Relaxed structures from a DFT study of interstitial Cu at the Te core of the 30° Shockley partial in CdTe (F-43m)

They can include metastable forms and reference structures, such as a clean host or a free molecule. Learned potentials proposed many of the starting structures, and made any amorphous part.

The defect in the dipole's cell (Cd288CuTe288, charge +1), relaxed in r2SCAN:
577
Lattice="24.8616 -22.7179 1.0841 23.4425 22.7179 -1.3517 0 0 18.5481" pbc="T T T"
Te 14.398 10.814 -0.655
Cd 33.174 11.846 -0.68
Te 30.514 10.872 -0.56
Te 19.811 7.057 -0.478
Te 27.887 7.08 -0.455
Cd 30.543 8.048 -0.533
Te 22.47 10.843 -0.486
Cd 17.081 11.758 -0.546
Cd 25.147 11.795 -0.493
Te 17.113 14.62 -0.548
Te 25.157 14.634 -0.471
Cd 19.805 15.555 -0.475
Cd 27.833 15.6 -0.521
Cd 27.962 4.25 -0.355
Cd 22.488 7.999 -0.444
Te 19.867 18.407 -0.395
Te 27.869 18.433 -0.439
Cd 22.561 19.373 -0.381
Te 30.876 -0.514 -0.127
Cd 17.437 0.38 -0.061
Cd 25.525 0.465 -0.135
Cd 33.486 0.511 -0.126
Cd 31.098 -3.354 0.112
Cd 23.017 -3.314 0.056
Te 36.614 -4.213 0.207
Te 33.911 -8.051 0.251
Cd 36.592 -7.098 0.33
Cd 15.041 -3.255 0.313
Cd 12.416 -7.149 0.565
Te 12.417 -4.354 0.59
Cd 39.322 -3.385 0.606
Te 9.728 -8.057 0.711
Cd 7.103 -3.3 0.817
Te 47.576 -0.499 0.846
Te 7.19 -0.468 0.938
Te 39.588 -0.506 0.904
Cd 44.932 0.472 0.909
Cd 4.562 0.503 1.068
Te 4.876 3.328 1.334
Cd 39.953 4.375 1.318
Cd 7.602 4.24 1.357
Te 39.931 7.176 1.398
Te 7.662 7.089 1.463
Cd 37.23 0.756 1.57
Te 37.252 3.511 1.637
Cd 10.385 7.944 1.605
Cd 34.538 8.117 1.62
Te 34.532 10.927 1.63
Te 13.128 3.182 1.659
Cd 13.061 11.786 1.651
Cd 15.8 4.174 1.817
Te 15.763 7.035 1.753
Te 31.901 7.107 1.783
Cd 18.444 7.98 1.833
Te 18.438 10.834 1.78
Te 26.493 10.854 1.825
Cd 21.121 11.775 1.83
Cd 29.163 11.808 1.764
Te 21.144 14.623 1.844
Te 29.153 14.636 1.792
Te 21.272 3.301 1.946
Cd 31.938 4.287 1.87
Te 23.859 7.075 1.879
Cd 26.528 8.02 1.861
Cd 23.826 15.578 1.852
Te 23.877 18.42 1.932
Cd 26.559 19.395 1.888
Te 29.313 3.287 1.971
Cd 23.939 4.238 1.977
Cd 13.579 0.354 2.064
Te 18.891 -0.491 2.233
Te 26.875 -0.495 2.195
Te 34.868 -0.505 2.205
Cd 21.529 0.477 2.177
Cd 29.523 0.462 2.177
Cd 24.398 -18.442 2.439
Te 24.379 -4.258 2.381
Te 32.491 -4.272 2.446
Cd 19.017 -3.314 2.44
Cd 27.05 -3.328 2.376
Te 21.713 -19.418 2.509
Te 24.47 -15.607 2.525
Cd 27.157 -14.658 2.504
Te 27.175 -11.816 2.526
Cd 29.861 -10.889 2.548
Te 21.78 -8.027 2.534
Te 29.848 -8.04 2.5
Cd 24.454 -7.092 2.483
Cd 35.18 -3.375 2.489
Cd 19.175 -14.615 2.615
Te 35.248 -11.9 2.645
Cd 21.822 -10.856 2.563
Cd 32.536 -7.133 2.558
Te 16.375 -4.296 2.592
Te 19.144 -11.796 2.655
Te 37.938 -8.059 2.661
Cd 16.42 -7.112 2.654
Cd 13.776 -10.883 2.827
Te 13.759 -8.072 2.876
Cd 40.635 -7.157 2.851
Te 40.689 -4.29 2.923
Cd 11.064 -3.432 2.888
Cd 8.382 -7.131 3.037
Cd 43.403 -3.366 3.009
Te 8.38 -4.312 3.12
Te 11.103 -0.624 3.143
Te 43.587 -0.517 3.218
Cd 8.527 0.513 3.236
Cd 40.977 0.514 3.229
Te 3.245 -0.48 3.382
Cd 0.599 0.484 3.442
Te 41.184 3.317 3.621
Te 8.962 3.301 3.687
Cd 38.592 8.11 3.731
Cd 11.73 4.093 3.93
Te 11.716 6.979 3.947
Te 35.905 7.209 3.93
Cd 35.857 4.414 3.969
Te 14.401 10.83 3.984
Cd 33.177 11.85 3.958
Cd 14.392 7.961 4.057
Cd 30.544 8.05 4.104
Te 30.516 10.876 4.077
Cd 17.086 11.768 4.092
Cd 25.154 11.801 4.146
Te 17.116 14.628 4.089
Cd 27.838 15.605 4.118
Te 17.226 3.282 4.176
Te 33.288 3.316 4.197
Te 19.825 7.072 4.162
Te 27.888 7.082 4.181
Cd 22.502 8.009 4.195
Te 22.478 10.852 4.151
Te 25.163 14.64 4.167
Cd 19.808 15.559 4.164
Te 19.869 18.41 4.243
Te 27.875 18.44 4.197
Te 25.309 3.295 4.306
Cd 19.898 4.227 4.254
Cd 27.962 4.252 4.281
Cd 22.563 19.374 4.259
Te 14.915 -0.518 4.521
Te 22.877 -0.482 4.508
Te 30.875 -0.512 4.512
Cd 17.547 0.461 4.535
Cd 25.529 0.468 4.503
Cd 33.485 0.512 4.512
Cd 28.406 -18.443 4.735
Te 28.419 -4.266 4.706
Cd 31.098 -3.351 4.748
Cd 23.028 -3.313 4.696
Te 25.71 -19.403 4.753
Cd 20.427 -18.432 4.835
Te 28.488 -15.601 4.821
Cd 23.151 -14.648 4.849
Cd 25.832 -10.874 4.843
Te 25.805 -8.034 4.805
Cd 28.485 -7.11 4.81
Te 20.368 -4.26 4.762
Te 36.614 -4.215 4.843
Te 20.47 -15.604 4.926
Cd 31.186 -14.675 4.857
Te 23.152 -11.814 4.878
Te 31.213 -11.824 4.869
Te 33.912 -8.056 4.883
Cd 20.436 -7.088 4.858
Cd 15.023 -3.325 4.894
Cd 17.804 -10.861 4.984
Cd 33.913 -10.924 4.95
Te 17.77 -8.041 4.973
Cd 36.592 -7.099 4.963
Te 15.126 -11.796 5.14
Cd 12.42 -7.144 5.209
Te 12.388 -4.33 5.236
Cd 39.322 -3.385 5.242
Te 9.73 -8.051 5.349
Cd 7.111 -3.304 5.454
Te 39.587 -0.506 5.541
Te 47.577 -0.499 5.489
Cd 44.932 0.472 5.548
Cu 11.227 -0.635 5.591
Te 7.222 -0.462 5.578
Cd 4.579 0.501 5.701
Te 4.884 3.328 5.965
Cd 7.602 4.255 5.993
Cd 39.954 4.376 5.956
Te 39.932 7.177 6.037
Te 7.661 7.101 6.096
Cd 37.23 0.758 6.208
Cd 10.379 7.965 6.249
Te 13.151 3.248 6.318
Te 37.253 3.512 6.275
Cd 34.54 8.124 6.258
Te 34.534 10.935 6.269
Cd 13.062 11.797 6.289
Te 15.774 7.058 6.395
Te 31.903 7.112 6.421
Te 18.445 10.848 6.418
Cd 29.17 11.818 6.401
Te 29.163 14.647 6.43
Cd 15.843 4.203 6.474
Cd 31.938 4.292 6.507
Te 23.868 7.081 6.518
Cd 18.457 7.996 6.472
Cd 26.536 8.027 6.499
Te 26.501 10.861 6.463
Cd 21.129 11.784 6.468
Te 21.15 14.631 6.482
Cd 23.833 15.584 6.49
Cd 26.57 19.4 6.53
Te 21.285 3.305 6.591
Te 29.313 3.29 6.608
Cd 23.952 4.244 6.616
Te 23.887 18.426 6.57
Te 26.874 -0.492 6.835
Te 34.868 -0.505 6.842
Cd 13.534 0.455 6.774
Cd 21.538 0.48 6.814
Cd 29.523 0.465 6.816
Te 18.892 -0.478 6.864
Te 24.383 -4.256 7.022
Cd 27.054 -3.326 7.016
Te 21.712 -19.418 7.146
Cd 24.397 -18.442 7.076
Cd 27.155 -14.656 7.139
Te 29.85 -8.038 7.134
Cd 24.458 -7.091 7.123
Te 32.492 -4.269 7.08
Cd 35.181 -3.374 7.125
Cd 19.013 -3.307 7.071
Te 24.47 -15.606 7.161
Te 27.175 -11.814 7.161
Cd 21.826 -10.856 7.203
Cd 29.862 -10.887 7.181
Te 21.784 -8.027 7.176
Cd 32.537 -7.131 7.188
Te 16.361 -4.273 7.214
Cd 19.177 -14.615 7.255
Te 35.247 -11.883 7.282
Te 19.148 -11.797 7.296
Te 37.939 -8.05 7.299
Cd 16.42 -7.095 7.29
Cd 13.774 -10.862 7.469
Te 13.756 -8.047 7.527
Cd 40.637 -7.152 7.489
Te 40.69 -4.285 7.56
Cd 11.063 -3.371 7.558
Cd 43.405 -3.364 7.647
Cd 8.391 -7.116 7.677
Te 8.39 -4.292 7.76
Te 43.588 -0.515 7.857
Cd 8.535 0.535 7.889
Cd 40.977 0.514 7.865
Te 11.123 -0.579 8.033
Te 3.266 -0.475 8.021
Cd 0.615 0.483 8.078
Te 8.963 3.325 8.321
Te 41.186 3.317 8.257
Cd 38.593 8.116 8.367
Cd 11.728 4.12 8.602
Cd 35.857 4.418 8.605
Te 11.714 7.002 8.585
Te 35.906 7.213 8.567
Te 14.403 10.842 8.621
Cd 33.181 11.862 8.597
Cd 14.393 7.975 8.7
Cd 30.547 8.058 8.743
Te 30.521 10.884 8.716
Cd 17.09 11.774 8.731
Te 17.118 14.634 8.727
Te 17.241 3.297 8.827
Te 33.288 3.319 8.833
Te 19.833 7.082 8.8
Te 27.892 7.086 8.821
Cd 22.511 8.016 8.834
Te 22.484 10.858 8.789
Cd 25.161 11.808 8.784
Te 25.171 14.647 8.805
Cd 19.811 15.563 8.801
Cd 27.847 15.612 8.758
Te 27.89 18.448 8.837
Te 25.312 3.298 8.947
Cd 19.914 4.24 8.899
Cd 27.965 4.256 8.92
Te 19.872 18.414 8.879
Cd 22.567 19.377 8.895
Te 14.939 -0.511 9.115
Te 30.877 -0.513 9.148
Cd 25.524 0.469 9.143
Cd 33.486 0.515 9.148
Te 22.869 -0.478 9.152
Cd 17.568 0.481 9.181
Te 28.423 -4.267 9.344
Cd 23.024 -3.309 9.332
Te 25.712 -19.402 9.387
Cd 28.407 -18.442 9.367
Te 25.81 -8.035 9.443
Cd 28.489 -7.111 9.449
Te 20.36 -4.251 9.395
Cd 31.102 -3.353 9.386
Cd 20.429 -18.432 9.473
Te 28.487 -15.6 9.455
Cd 31.18 -14.666 9.492
Cd 23.155 -14.648 9.487
Te 23.157 -11.815 9.517
Te 31.211 -11.816 9.504
Cd 25.837 -10.874 9.482
Te 33.911 -8.04 9.519
Cd 20.434 -7.08 9.494
Te 36.615 -4.21 9.48
Cd 15.009 -3.326 9.533
Te 20.473 -15.605 9.564
Cd 17.804 -10.851 9.62
Cd 33.907 -10.904 9.583
Te 17.767 -8.029 9.607
Cd 36.595 -7.094 9.603
Te 15.127 -11.789 9.775
Cd 12.414 -7.097 9.86
Te 12.37 -4.284 9.908
Cd 39.324 -3.383 9.88
Te 9.735 -8.037 9.988
Cd 7.124 -3.286 10.104
Te 47.583 -0.496 10.122
Te 39.588 -0.504 10.177
Te 7.242 -0.447 10.231
Cd 44.937 0.473 10.184
Cd 4.595 0.503 10.349
Te 4.878 3.333 10.6
Cd 7.589 4.266 10.629
Cd 39.955 4.375 10.591
Te 7.655 7.114 10.729
Te 39.934 7.176 10.669
Cd 37.231 0.758 10.841
Te 37.254 3.513 10.91
Cd 10.362 8.003 10.87
Cd 34.541 8.128 10.895
Te 34.535 10.939 10.906
Cd 13.067 11.801 10.932
Te 13.141 3.234 10.953
Te 15.773 7.063 11.032
Cd 29.175 11.83 11.039
Cd 15.814 4.208 11.109
Cd 31.939 4.294 11.144
Te 31.904 7.114 11.058
Cd 18.457 7.996 11.11
Cd 26.537 8.032 11.138
Te 18.446 10.849 11.055
Te 26.506 10.866 11.101
Cd 21.129 11.785 11.105
Te 21.151 14.632 11.119
Te 29.177 14.661 11.069
Cd 23.835 15.585 11.127
Te 21.285 3.306 11.236
Te 29.314 3.29 11.246
Te 23.868 7.083 11.159
Te 23.889 18.427 11.206
Cd 26.572 19.402 11.166
Cd 23.951 4.245 11.257
Cd 13.579 0.413 11.382
Te 18.868 -0.472 11.522
Te 26.875 -0.493 11.471
Te 34.869 -0.504 11.478
Cd 21.519 0.477 11.458
Cd 29.524 0.465 11.452
Cd 24.401 -18.442 11.714
Te 24.381 -4.256 11.656
Te 32.494 -4.27 11.72
Cd 19.006 -3.303 11.708
Cd 27.053 -3.327 11.652
Te 21.716 -19.417 11.783
Te 24.474 -15.607 11.8
Cd 27.16 -14.658 11.779
Te 27.179 -11.816 11.8
Cd 21.827 -10.855 11.837
Cd 29.866 -10.889 11.823
Te 21.785 -8.026 11.809
Te 29.852 -8.04 11.774
Cd 24.459 -7.091 11.758
Cd 32.539 -7.132 11.832
Cd 35.182 -3.373 11.764
Cd 19.178 -14.613 11.889
Te 35.243 -11.854 11.915
Te 19.149 -11.794 11.929
Te 37.941 -8.046 11.938
Cd 16.42 -7.081 11.928
Te 16.354 -4.261 11.853
Cd 13.774 -10.854 12.102
Cd 40.639 -7.15 12.128
Te 13.757 -8.039 12.159
Te 40.692 -4.284 12.198
Cd 8.404 -7.086 12.317
Cd 43.406 -3.363 12.284
Cd 11.103 -3.283 12.278
Te 8.43 -4.262 12.4
Te 43.588 -0.515 12.491
Cd 40.978 0.515 12.501
Cd 8.561 0.556 12.547
Te 11.167 -0.479 12.595
Te 3.266 -0.474 12.658
Cd 0.616 0.484 12.715
Te 41.186 3.317 12.894
Te 8.951 3.354 12.952
Cd 38.594 8.11 12.999
Cd 11.708 4.203 13.207
Cd 35.858 4.416 13.241
Te 11.702 7.06 13.203
Te 35.907 7.21 13.202
Cd 33.179 11.864 13.234
Cd 14.4 7.97 13.347
Te 14.406 10.839 13.262
Te 19.822 7.079 13.441
Cd 30.546 8.058 13.379
Te 22.479 10.854 13.426
Te 30.52 10.883 13.352
Cd 17.09 11.772 13.371
Cd 25.155 11.804 13.421
Te 17.118 14.631 13.365
Te 25.167 14.643 13.442
Cd 19.811 15.561 13.439
Cd 27.843 15.609 13.395
Te 17.226 3.295 13.455
Te 33.289 3.317 13.469
Cd 19.9 4.237 13.54
Te 27.891 7.085 13.457
Cd 22.501 8.012 13.472
Te 19.87 18.411 13.517
Te 27.886 18.443 13.473
Cd 22.564 19.376 13.531
Te 25.312 3.296 13.586
Cd 27.964 4.255 13.557
Te 14.909 -0.49 13.802
Te 22.87 -0.48 13.785
Te 30.876 -0.513 13.785
Cd 25.523 0.468 13.777
Cd 33.486 0.513 13.785
Cd 17.539 0.488 13.855
Te 25.714 -19.402 14.027
Cd 28.41 -18.443 14.011
Te 20.359 -4.253 14.026
Te 28.421 -4.268 13.98
Cd 31.1 -3.353 14.024
Cd 23.021 -3.311 13.968
Cd 20.429 -18.431 14.11
Te 28.492 -15.601 14.096
Cd 31.189 -14.673 14.141
Cd 23.155 -14.648 14.123
Te 31.214 -11.822 14.147
Cd 25.836 -10.874 14.118
Te 25.808 -8.035 14.08
Cd 20.433 -7.081 14.127
Cd 28.488 -7.112 14.086
Te 36.615 -4.211 14.118
Te 20.473 -15.603 14.199
Te 23.155 -11.814 14.153
Cd 33.911 -10.915 14.238
Te 17.767 -8.031 14.239
Te 33.912 -8.048 14.162
Cd 36.593 -7.095 14.241
Cd 15.018 -3.286 14.185
Cd 17.804 -10.851 14.253
Te 15.129 -11.796 14.402
Cd 12.412 -7.102 14.495
Cd 39.324 -3.383 14.517
Te 9.732 -8.037 14.626
Te 12.391 -4.292 14.571
Cd 7.122 -3.293 14.734
Te 39.589 -0.505 14.814
Te 47.577 -0.497 14.755
Cd 44.932 0.474 14.82
Te 7.238 -0.459 14.854
Cd 4.6 0.503 14.988
Cd 12.477 0.301 15.112
Te 4.881 3.331 15.242
Cd 39.955 4.374 15.228
Cd 7.604 4.248 15.29
Te 39.933 7.176 15.306
Te 7.662 7.099 15.379
Cd 37.231 0.757 15.478
Te 13.036 3.158 15.497
Te 37.254 3.511 15.546
Cd 10.379 7.963 15.548
Cd 34.539 8.121 15.53
Te 34.534 10.931 15.539
Cd 13.061 11.794 15.569
Cd 15.744 4.086 15.744
Te 15.739 6.976 15.667
Te 31.902 7.109 15.693
Cd 18.411 7.955 15.749
Te 18.43 10.815 15.692
Te 26.5 10.86 15.737
Cd 21.111 11.766 15.742
Cd 29.169 11.821 15.676
Te 29.168 14.65 15.705
Cd 31.938 4.289 15.78
Te 23.864 7.078 15.794
Cd 26.532 8.026 15.774
Te 21.142 14.616 15.756
Cd 23.824 15.576 15.763
Te 23.88 18.419 15.842
Cd 26.563 19.394 15.799
Te 21.278 3.301 15.87
Te 29.313 3.287 15.882
Cd 23.944 4.241 15.894
Te 26.874 -0.495 16.105
Te 34.869 -0.505 16.115
Cd 21.518 0.472 16.092
Cd 29.523 0.463 16.088
Te 18.876 -0.477 16.165
Te 24.379 -4.257 16.293
Cd 18.993 -3.307 16.335
Cd 27.05 -3.329 16.288
Te 21.714 -19.417 16.42
Cd 24.4 -18.442 16.351
Te 24.472 -15.607 16.437
Cd 27.159 -14.658 16.416
Te 27.177 -11.816 16.438
Te 21.781 -8.025 16.446
Te 29.85 -8.041 16.412
Cd 24.455 -7.092 16.394
Te 32.492 -4.271 16.357
Cd 35.181 -3.374 16.401
Cd 19.177 -14.614 16.526
Cd 21.824 -10.854 16.474
Cd 29.864 -10.89 16.462
Cd 32.537 -7.133 16.47
Te 16.351 -4.267 16.5
Te 35.246 -11.883 16.565
Te 19.146 -11.795 16.564
Te 37.939 -8.052 16.575
Cd 16.42 -7.077 16.558
Cd 13.777 -10.876 16.732
Te 13.766 -8.066 16.779
Cd 40.636 -7.154 16.765
Te 40.69 -4.287 16.835
Cd 43.404 -3.365 16.921
Cd 11.064 -3.244 16.886
Cd 8.395 -7.096 16.956
Te 8.41 -4.278 17.038
Te 43.587 -0.516 17.128
Cd 40.977 0.515 17.139
Cd 8.634 0.411 17.175
Te 3.25 -0.481 17.284
Cd 0.604 0.484 17.348
Te 11.219 -0.521 17.424
Te 41.185 3.317 17.532
Te 8.929 3.262 17.601
Cd 38.593 8.107 17.638
Cd 11.689 4.031 17.826
Te 35.905 7.208 17.839
Cd 35.857 4.413 17.878
Te 11.713 6.939 17.855
Cd 14.38 7.942 17.964
Te 17.2 3.233 18.087
Te 33.288 3.315 18.106
Te 25.309 3.293 18.221
Cd 19.857 4.209 18.162
Te 14.841 -0.545 18.315
Te 22.873 -0.483 18.419
Cd 28.409 -18.445 18.647
Te 28.42 -4.268 18.617
Te 25.712 -19.403 18.664
Cd 20.428 -18.432 18.747
Te 28.489 -15.602 18.733
Te 25.806 -8.035 18.716
Cd 28.485 -7.112 18.722
Te 20.355 -4.254 18.661
Te 20.471 -15.604 18.837
Cd 31.187 -14.676 18.777
Cd 23.153 -14.648 18.76
Te 23.153 -11.814 18.789
Te 31.212 -11.825 18.785
Cd 25.834 -10.875 18.755
Cd 20.43 -7.08 18.765
Cd 17.802 -10.855 18.889
Cd 33.91 -10.918 18.873
Te 17.765 -8.035 18.873
Te 15.127 -11.799 19.042
